Calculated properties

- (101) Nb3IrPt2 surface in P4/mmm, no. 123, 8.2 Å thick layer: DFT (r2SCAN) γ_surf 2.8 J/m2
- KVS2O8 in C2/m: SOGGA largest on-site spin moment 1.864 Bohr magnetons
- (010) Mg2CdZnO4 surface in Cm, no. 8, 6.7 Å thick layer: DFT-LDA E_vac − E_VBM 5.9 eV
- PdAg3 in Pmmn, no. 59: DFT (r2SCAN) unit-cell edge length a 4.702 Å, unit cell dimension b 5.760 Å, c-axis lattice parameter 4.910 Å, calculated density 10.74 g/cc, mean nearest-neighbour distance 2.830 Å, minimum atomic pair distance r_min 2.825 Å
- Mg4La2PtCu in Amm2, no. 38, Mn_Cu center, sublattice concentration 1/4: DFT (r2SCAN) (remark: doubtful) substitution energy 1.9 eV
- SrN6 in Fddd, no. 70: PBE0 calculated largest eigenvalue gap in the neighborhood of the Fermi level 5.754 eV, calculated electronic gap between occupied and empty levels 5.754 eV
- Sr3Al2MoO9 in P-3m1, no. 164, neutral Mo_Al center, 45-atom simulation cell: r²SCAN+rVV10 calculated largest eigenvalue gap in the neighborhood of the Fermi level 1.344 eV, calculated electronic gap between occupied and empty levels 0.319 eV
- In2AlP3 in C222, no. 21, neutral P_i center, 24-atom simulation cell: hybrid DFT (HSE06) calculated largest eigenvalue gap in the neighborhood of the Fermi level 0.553 eV, calculated electronic gap between occupied and empty levels 0.000 eV
- Ag9ZnIn2 in P4/mmm, neutral In vacancy, 24-atom cell: DFT (r2SCAN) density of states N(E) averaged over approximately EF ± 0.4 eV 0.277 states/eV per atom
- Cd2GeSe4 in I-42m, no. 121, neutral Ge_Cd center, 35-atom simulation cell: hybrid DFT (HSE06) average nearest-neighbor outward relaxation at the defect site 0.061 Å, largest host-atom relaxation distance 0.062 Å
- Mg2CuGaSe4 in I-42m, no. 121, Cl_Se center, sublattice concentration 1/20: DFT (r2SCAN) total spin magnetic moment of the cell 1 Bohr magnetons, largest on-site spin moment 0.263 Bohr magnetons
- Ca8PtIn2 in P-1: DFT (r2SCAN) unit-cell edge length a 5.422 Å, unit cell dimension b 7.213 Å, c-axis lattice parameter 9.750 Å
- (110) Rb2NaRhF6 surface in Fm-3m, no. 225, 6.0 Å thick layer: hybrid DFT (HSE06) calculated Eg^dir 4.343 eV
- (0001) Ti2W3 surface in R-3m, no. 166, 4.6 Å thick layer: EAM (force field) γ_surf 1.9 J/m2
- Mo3RuN4 in P-6m2, no. 187, Nb_Mo center (site 1 of 4), 16.7% Nb-doped: r²SCAN+D3(BJ) (remark: doubtful: a reported test of magnetic order or of stability may not show what is said of it) density of states N(E) averaged over approximately EF ± 0.4 eV 0.503 states/eV per atom
- Mg4Zn3 in P63/m, no. 176: DFT (r2SCAN) unit-cell edge length a 7.962 Å, c-axis lattice parameter 4.618 Å, calculated density 3.843 g/cc, mean nearest-neighbour distance 2.779 Å, minimum atomic pair distance r_min 2.755 Å
- Ac2MnNiO6 in C2/m, no. 12, neutral Ni_Mn center, pure-element reservoirs, 40-atom supercell: DFT (PBEsol) formation energy E_f 3.1 eV
- Fe3Al4 in I4/mmm, no. 139, Os_Fe center (9-fold site), sublattice concentration 1/15: DFT (PBEsol) unit-cell edge length a 2.981 Å, c-axis lattice parameter 19.70 Å, average distance from the impurity site to the 9 nearest atoms 2.557 Å, ΔV_atom/V_atom 0.857 %
- Mg2Ga2S2Se3, Cl_S center in a sheet, 12.5% Cl-doped: r²SCAN+D3(BJ) (remark: doubtful) total spin magnetic moment of the cell 0.000 Bohr magnetons, largest on-site spin moment 0.000 Bohr magnetons
- ScPd4As2 in P42/mnm, no. 136: PET-OMAD-S (machine-learned potential) cell volume per atom 16 Å3/atom
- Pb4SnSTe4 in Cm, no. 8: DFT (PBEsol) E_form -0.4 eV per atom
- CdHgSSe in P3m1, no. 156, neutral V_Hg center (next to 3 S and 1 Se), 36-atom simulation cell: DFT (PBEsol) calculated electronic gap between occupied and empty levels 0.000 eV
- SrMgBiI in R-3m, no. 166, two-dimensional (2D) nanosheet, 1 layer thick: HSE06+D3 E_vac − E_VBM 5.3 eV
- Mg4Co in I4/m, neutral Co vacancy, 60-atom cell: DFT (PBEsol) density of states N(E) averaged over approximately EF ± 0.4 eV 0.568 states/eV per atom, spin polarisation near the Fermi level -3.49 %, total spin magnetic moment of the cell 0.712 Bohr magnetons, largest on-site spin moment 0.311 Bohr magnetons
- AgAuS2 in P-1, no. 2, Zn_Ag center, sublattice concentration 1/9: PBEsol+D3 (remark: doubtful: it includes the strain energy of another functional's geometry) substitution energy -1.2 eV
- TaVFe4 in F-43m: DFT-LDA (remark: doubtful: the result may owe much to the strain of another method's geometry) largest on-site spin moment 1.170 Bohr magnetons
- (010) IrBiSe surface in P21/c, no. 14, 9.5 Å thick layer: DFT (PBEsol) work function φ 4.5 eV
- Ba2LaFe3O9 in P-3m1, no. 164, neutral V_O center (site 2 of 2), 45-atom simulation cell: DFT (r2SCAN) average nearest-neighbor outward relaxation at the defect site 0.141 Å, largest host-atom relaxation distance 0.351 Å
- (100) Ca2MgAsSb surface in Cmc21, no. 36, 6.6 Å thick layer: hybrid DFT (HSE06) calculated Eg^dir 0.780 eV
- Ta6PdRhPt4 in I4/mmm, no. 139: LAK (remark: doubtful: it includes the strain energy of another functional's geometry) E_form -0.5 eV per atom
- Ti3PtSe6 in R-3, no. 148: DFT (PBEsol) (remark: doubtful: the average over energy may be far from the value at the Fermi level itself, and can even change the other way) density of states N(E) averaged over approximately EF ± 0.4 eV 0.521 states/eV per atom
- Ca4In2O in I41/amd, no. 141: r²SCAN+rVV10 density of states N(E) averaged over approximately EF ± 0.4 eV 0.286 states/eV per atom